Computed values

WC gives orthorhombic Ba<sub>2</sub>O<sub>6</sub>TiZr (Pmm2) (uniaxial strain ∥ [001]: +1.5%, transverse dimensions constant) (remark: doubtful) a harmonic mean of the directional hole effective masses of 1.276 m_0.

mBJ gives tetragonal ordered Sn<sub>0.5</sub>Si<sub>0.5</sub>O<sub>2</sub> (I-4m2) a harmonic mean of the directional hole effective masses of 2.916 m_0.

Experimentally, unstrained SiC (α, P63mc) has a hole mass of 1 m_e (weighted average). GFN1-xTB (tight binding) gives hexagonal silicon carbide (P-6m2) (uniaxial strain ∥ [1-100]: +2%) (remark: doubtful) a harmonic mean of the directional hole effective masses of 2.409 m_0.

DFT-PBEsol gives tetragonal C<sub>2</sub>CaGaSc (P-4m2) a harmonic mean of the directional hole effective masses of 0.702 m_0.

DFT-PBEsol gives hexagonal rubidium cadmium bromide (P6<sub>3</sub>/mmc) (remark: doubtful) a harmonic mean of the directional hole effective masses of 0.855 m_0.

DFT-PBE predicts that orthorhombic ordered Ge<sub>0.5</sub>Si<sub>0.5</sub>O<sub>2</sub> (Imm2) (at 2.5 GPa) (remark: doubtful) has a harmonic mean of the directional hole effective masses of 1.932 m_0.

DFT-PBE gives monoclinic Ge<sub>2</sub>N<sub>4</sub>Si (P2<sub>1</sub>/m) (+3% biaxial strain in (001), no Poisson relaxation) a harmonic mean of the directional hole effective masses of 1.281 m_0 and a mean in-plane stress σ<sub>∥</sub> (positive = tensile) of 12.18 GPa.

SCAN predicts that orthorhombic BiO<sub>6</sub>Pb<sub>2</sub>V (Amm2) has a harmonic mean of the directional hole effective masses of 0.787 m_0.

DFT-PBE gives monoclinic Cd<sub>2</sub>Mg<sub>3</sub>S<sub>3</sub>Se<sub>3</sub>Zn (Cm) (uniaxial strain ∥ [010]: +3%, transverse dimensions constant) a harmonic mean of the directional hole effective masses of 0.429 m_0, a strain energy of 5.230 meV atom⁻¹ and a uniaxial stress (tension positive) of 2.340 GPa.

DFT-PBEsol gives MgGa2S2Se2 (C2) (+1.5% biaxial strain in the (001) plane) a harmonic mean of the directional hole effective masses of 0.496 m_0, a strain energy of 2.346 meV atom⁻¹ and a mean in-plane stress σ<sub>∥</sub> (positive = tensile) of 1.158 GPa.

SCAN predicts that monoclinic CaO<sub>6</sub>PbTiZr (Pm) (+2% (010) biaxial strain) (remark: doubtful) has a harmonic mean of the directional hole effective masses of 1.931 m_0.

DFT (LDA) predicts that trigonal ordered Mg<sub>0.25</sub>Zn<sub>0.75</sub>O (P3m1) has a harmonic mean of the directional hole effective masses of 0.634 m_0.

DFT-PBEsol gives SnSi5C6 (P3m1) a harmonic mean of the directional hole effective masses of 0.608 m_0.

GFN1-xTB (tight binding) predicts that α-silicon nitride ([1-100]–[0001] shear strain: +4.5%) (remark: doubtful) has a harmonic mean of the directional hole effective masses of 2.401 m_0.

PBE+D3 gives Cd4ZnTe5 (Imm2) a harmonic mean of the directional hole effective masses of 0.144 m_0.

r2SCAN+SOC predicts that rhombohedral AlN<sub>4</sub>Sc<sub>2</sub>Y (R3m) has a harmonic mean of the directional hole effective masses of 0.420 m_0.

r2SCAN+SOC gives orthorhombic O<sub>5</sub>SnW (Pmc2<sub>1</sub>) (uniaxial strain ∥ [001]: +2%) a harmonic mean of the directional hole effective masses of 5.100 m_0, a strain energy of 0.681 meV atom⁻¹ and a uniaxial stress (tension positive) of 0.694 GPa.

DFT-PBEsol gives ZrSiO4 (P21) (on the lattice of ZrTiO4) (remark: doubtful) a harmonic mean of the directional hole effective masses of 1.953 m_0.

DFT-PBEsol gives Cd3SSeTe (Cc) a harmonic mean of the directional hole effective masses of 0.148 m_0 and an energy relative to the Cm ordering with 71% unlike pairs of -0.435 meV atom⁻¹.

LAK predicts that InGa2BN4 (Cm) (at 5 GPa) has a harmonic mean of the directional hole effective masses of 0.553 m_0.

DFT-PBEsol gives cubic sodium iodide (Fm-3m) a harmonic mean of the directional hole effective masses of 0.738 m_0.

rev-vdW-DF2 gives orthorhombic tungsten dichloride dioxide (Pmc2<sub>1</sub>) (uniaxial strain ∥ [100]: -3%) (remark: doubtful) a harmonic mean of the directional hole effective masses of 1.556 m_0.

DFT (r2SCAN) predicts that orthorhombic O<sub>13</sub>Pb<sub>4</sub>Sb<sub>2</sub>Zr<sub>2</sub> (Imm2) has a harmonic mean of the directional hole effective masses of 0.963 m_0.

DFT-PBE predicts that trigonal thallium pyrovanadate (P-3m1) (uniaxial strain ∥ [1-100]: +2%) has a harmonic mean of the directional hole effective masses of 0.715 m_0, a strain energy of 0.332 meV atom⁻¹ and a uniaxial stress (tension positive) of 0.254 GPa.